Calculated properties

Compound, Symmetry, Theory, Result
TaPd9Ga2, P4/mmm, r2SCAN, theoretical density 11.90 g/cm^3; energy relative to competing phases 10 meV atom⁻¹; E_coh 4.73 eV per atom; DOS at the Fermi level 0.37 per eV per atom
AgCdInSe3, Cc, r²SCAN+rVV10, theoretical density 5.68 g/cm^3; energy relative to competing phases 11 meV atom⁻¹; E_coh 3.11 eV per atom